Computed values

Compound; Symmetry; Theory; Remark; net magnetic moment μ [μ_B/atom]
In2W3N6; Cm; r2SCAN; -; 0.00
Cu4WSe5; P3, trigonal; r2SCAN+rVV10; -; 0.00
V3(PO4)2 (vanadium(II) phosphate); C2/m, monoclinic; r2SCAN; -; 0.00
WFeBi2; Cm, monoclinic; r2SCAN+rVV10; the magnetic order is undecided; 0.64
Zn2GeO3; Pna21, orthorhombic; r2SCAN; -; 0.00
ScMg3W6Si8; P1; PBEsol; -; 0.00
Cu3MoO6; C2/c; r2SCAN; -; 0.00
CoAlSi; F-43m; r2SCAN; -; 0.00